DFT results

Task: estimate the PBE0-D3(BJ) result for gaseous InH2(OEt).
Answer: closest In-H separation between the central atom and its ligands 1.704 Å, upper end of the range of central In to ligand H distances 1.715 Å, In-O bond distance, center to ligand 1.989 Å, central In atomic charge from intrinsic atomic orbitals 0.84 e and Bader charge of the central In atom 1.32 e